Calculated properties

When CaZnGa [P63/mmc] is calculated with GGA-PBEsol, the min. optical phonon freq. at Γ (imag. as negative) is 39.01 cm-1.
When ScPt2Ga [P63/mmc] is calculated with r²SCAN (remark: without LO-TO splitting), the highest optical phonon frequency at Γ is 216 cm-1.